First-principles data

At the r2SCAN+rVV10 level, the reaction O-B(OiPr)2* + H2O → O-B(OH)(OiPr)* + iPrOH (co-reactant's ligand exchange; following O-H* + B(OiPr)3 → O-B(OiPr)2* + iPrOH; the grafted B is bonded to one O of the surface) on α-cristobalite SiO2(101) with a single-silanol density of 4.9 nm⁻² (1.63 nm² surface cell) shows a newly formed B–O bond distance in the final state of 1.38 angstrom and a newly formed H–O bond distance in the final state of 0.97 angstrom.